Simulation summary

crystal, space group, system, functional, remark, isotropic part of the ²⁹Si hyperfine tensor [MHz], axial spin-dipolar term b of the ²⁹Si A-tensor (A∥ = a_iso + 2b) [MHz]
α-quartz SiO2, P3221, "B on Si's site, charge +1, spin 1, about C2 symmetry, nucleus: Si with 4 O at 1.59 to 1.69 Å, 1.69 Å from the atom with the most spin, mean of 2 alike", DD-PBE0 on HSE06 geometries, "a lower, rearranged state exists; HSE06, which gave the structure, may spread the hole too far; the isotropic part lacks core polarization", 12.4, -0.41
4H-SiC, -, "Mg replacing Si, 4H polytype, charge 0, spin 1, on the quasi-cubic site of Si, about Cs symmetry, nucleus: Si with 4 C at 1.85 to 1.90 Å, 3.76 Å from the atom with the most spin, mean of 2 alike", DD-PBE0 on HSE06 geometries, the isotropic part lacks core polarization, 12.1, -0.97
diamond cubic Si, Fd-3m, "substitutional Sc dopant, charge 0, spin 1/2, about Cs symmetry, nucleus: Si with 4 Si at 2.35 to 2.36 Å, 5.56 Å from the atom with the most spin, mean of 3 alike", DD-PBE0 on HSE06 geometries, sensitive to the k-mesh; the isotropic part lacks core polarization, -13.6, -2.80
β-Si3N4, P63/m, "interstitial C, charge +3, spin 1/2, about Cs symmetry, nucleus: Si with 4 N at 1.70 to 1.86 Å, 2.83 Å from the atom with the most spin, mean of 2 alike", r2SCAN on HSE06 geometries, the isotropic part lacks core polarization, -29.7, -2.44
zinc-blende SiGe, F-43m, "vacancy of Si, an ordered alloy, charge -2, spin 1, about C3v symmetry, nucleus: Si with 4 Ge at 2.40 to 2.41 Å, 6.22 Å from the atom with the most spin, mean of 6 alike", PBEsol on HSE06 geometries, the ground state is unsure; the isotropic part lacks core polarization, -5.01, -0.96
sinoite (Si2N2O), -, "P replacing Si, charge -2, spin 1/2, about C1 symmetry, nucleus: Si with 1 O at 1.63 Å and 3 N at 1.72 to 1.76 Å, 3.13 Å from the atom with the most spin", HSE06, this charge is never the stable one; the isotropic part lacks core polarization, -11.5, -1.43